Simulation summary

| compound | space group | case | theory | substitution energy [eV] |
|---|---|---|---|---|
| orthorhombic hafnium titanate | Pmn2$_{1}$, orthorhombic | titanium-site scandium, on 1 of 4 sublattice sites | PET-OMat-S (machine-learned potential) | 1.42 |
| hexagonal antiperovskite Ba$_{3}$NNa | - | nitrogen-site carbon, on 1 of 6 sublattice sites | MACE-MPA-0 (machine-learned potential) | 2.74 |
| rhombohedral C$_{4}$HfTa$_{3}$ | R$\bar{3}$m, rhombohedral | carbon-site phosphorus (next to 2 Hf and 4 Ta), (111)-oriented, in-plane biaxial strain of +3%, 1 of 16 sites doped | r2SCAN | 1.10 |
| WMoS4 | P-6m2 | In substituting for Mo, 1 in 4 | r2SCAN+D3(BJ) | 5.47 |